## chalcopyrite silver aluminium telluride
r²SCAN+rVV10 results
enthalpy of formation: -0.4 eV per atom

## PrCeF₆ (P321, trigonal)
DFT-r2SCAN results
enthalpy of formation: -4.4 eV per atom

## chromium ditelluride (P3m1, trigonal)
r²SCAN+rVV10 results
enthalpy of formation: -0.3 eV per atom

## TcTi₂O₆ (P4₂/mnm, tetragonal)
r²SCAN+U results
enthalpy of formation: -2.8 eV per atom

## AlTi₂B₆ (P6/mmm, hexagonal)
DFT-r2SCAN results
enthalpy of formation: -0.7 eV per atom

## GaPd₂Si (P2₁, monoclinic)
DFT-r2SCAN results
enthalpy of formation: -0.5 eV per atom

## Ag7Nb8O24 (Pm)
DFT-r2SCAN results
enthalpy of formation: -2.1 eV per atom

## Ga₃InSb₄ (P4̄3m, cubic)
r²SCAN+rVV10 results
enthalpy of formation: -0.2 eV per atom

## SrAs2Te (Cmcm)
r²SCAN+rVV10 results
enthalpy of formation: -1.0 eV per atom

## CdAu₇ (I4/mmm, tetragonal)
DFT-r2SCAN results
enthalpy of formation: -0.1 eV per atom

## AuSc18Ga5O36 (P-1)
DFT-HSE06 results
enthalpy of formation: -3.2 eV per atom

## GaIn₃Pt₄Nb₄ (P4̄3m, cubic)
r²SCAN+rVV10 results
enthalpy of formation: -0.6 eV per atom

## Al₅Ir₂Ni₅Si₃ (Pmm2, orthorhombic)
DFT-r2SCAN results
enthalpy of formation: -0.6 eV per atom

## PtBeBr₆ (Ibam, orthorhombic)
DFT-r2SCAN results
enthalpy of formation: -0.6 eV per atom

## MgLaKTeO₆ (P2₁/m, monoclinic)
HSEsol results
enthalpy of formation: -2.4 eV per atom

## KSc3O5 (Pnma)
r²SCAN+rVV10 results
enthalpy of formation: -3.5 eV per atom

## Au₂₄Cu₅K₇ (Immm, orthorhombic)
DFT-r2SCAN results
enthalpy of formation: -0.2 eV per atom

## Ir₂Os₇Mo₆N₃ (Pmm2, orthorhombic)
DFT-r2SCAN results
enthalpy of formation: -0.3 eV per atom

## Al15Ti8SbO40 (Pm)
DFT-HSE06 results
enthalpy of formation: -3.0 eV per atom

## Mg₂BiLi₃O₆ (Fddd, orthorhombic)
r²SCAN+rVV10 results
enthalpy of formation: -2.2 eV per atom

## Mo₄Ti₃Zr₃Te₃Se₇S₁₀ (P3, trigonal)
r²SCAN+rVV10 results
enthalpy of formation: -1.2 eV per atom

## SnErTe (P4/nmm, tetragonal)
DFT-r2SCAN results
enthalpy of formation: -1.1 eV per atom

## Ga₃Cu₃Si₅P₈S₄ (I4̄, tetragonal)
DFT-HSE06 results
enthalpy of formation: -0.4 eV per atom

## Hf₁₅Y₁₂N₂₈ (R3̄m, rhombohedral)
DFT-r2SCAN results
enthalpy of formation: -1.9 eV per atom